First-principles data

* gaseous Ir(CO)3(NO)⁺, doublet, cation of: tricarbonyl(nitrosyl)iridium: ωB97X-D3(BJ) maximum C–Ir–N valence angle 179 °